Simulation summary

Formula  System  Functional  Remark  Result
N dopant at the O site of amorphous In-Ga-O with cation ratio In:Ga = 2:1  O site, d(Ga–O) = 1.87, 1.92 Å and d(In–O) = 2.24 Å in the defect-free cell  DD-PBE0  a learned potential made the glass; not checked against measurements, and a related check on crystals missed; one site in one model; may include the glass's own relaxation  (−/+) transition level below the conduction band 0.59 eV; (−/+) transition level above the valence band 2.62 eV
O interstitial in amorphous In-Ga-O (In:Ga = 1:1)  at a site where it rests at charge 0 as a peroxide ion, with O bonded to Ga at 1.89 Å, In at 2.21 Å, and O bonded to In at 2.15 Å, Ga at 2.27 Å, In at 2.37 Å  DD-PBE0  a learned potential made the glass; not checked against measurements, and a related check on crystals missed; one site in one model  (2−/0) transition level below the conduction band 1.34 eV; (2−/0) transition level above the valence band 2.17 eV
H_i in a melt-quenched a-InGaZnO$_{4}$ model, dT/dt = -3 K/ps during the quench  site mean  HSE06 (relaxed in HSE06)  a learned potential made the glass; not checked against measurements; the RPA puts such levels lower in energy  charge transition level ε(+1/-1) below the CBM with the -1 state restricted to the hydride -0.90 eV
self-trapped-hole peroxide center with net charge +2 in amorphous In-Ga mixed oxide ([In]:[Ga] = 1:2)  in the few-Å vicinity of a VBM O atom, initially threefold coordinated (Ga 1.87 Å, In 2.02 Å, In 2.05 Å)  HSE06 hybrid DFT  a learned potential made the glass; not checked against measurements, and a related check on crystals missed; one site in one model  (0/2+) transition level below the conduction band 1.50 eV; (0/2+) transition level above the valence band 1.26 eV
O$_{2}$ as a molecular interstitial in an amorphous In$_{2}$O$_{3}$ matrix  site bordering a void, geometry at charge 0: spin-triplet O$_{2}$, both O atoms without metal bonds  HSE06 (relaxed in HSE06)  a learned potential made the glass; not checked against measurements, and a related check on crystals missed; one site in one model  (−/0) acceptor level below the conduction band -0.40 eV
amorphous indium gallium zinc oxide (In:Ga:Zn = 1:2:1 in atomic ratio) with interstitial oxygen  at a site where it rests at charge 0 as a peroxide ion, with O bonded to Zn at 2.04 Å, Zn at 2.04 Å, Zn at 2.05 Å, and O bonded to Ga at 2.01 Å, In at 2.20 Å  r2SCAN meta-GGA  a learned potential made the glass; not checked against measurements, and a related check on crystals missed; the RPA puts such levels lower in energy; one site in one model; includes a lasting rearrangement of the glass  (2−/0) transition level below the conduction band 0.93 eV
freestanding monolayer h-BN with In substituted at the B site  -  HSE06 hybrid DFT  the electrons may not be bound; the conduction band edge is a weakly bound state; such values missed their lab check  (2−/−) double acceptor level below the conduction band -0.57 eV
an interstitial O2 molecule in amorphous In-Ga-Zn oxide (In:Ga:Zn = 2:1:2)  at a site beside a void where it rests at charge 0 as a triplet O2 molecule, with O bonded to no metal, and O bonded to Zn at 2.32 Å  HISS  a learned potential made the glass; not checked against measurements, and a related check on crystals missed; one site in one model  (2−/0) transition level below the conduction band 1.02 eV